DFT results

According to r²SCAN, Ba3Sr2InAl5 [P-6m2] has a formation energy of -0.3 eV/atom. According to r2SCAN+rVV10, La6Ge2Bi3Te [C2/m] has a formation energy of -1.3 eV/atom. According to r²SCAN, TiRh6Al5 [Cmmm] has a formation energy of -1.1 eV/atom. At the r²SCAN level, Gd3Mg3CuAl2 [P-62m] shows a formation energy of -0.3 eV/atom.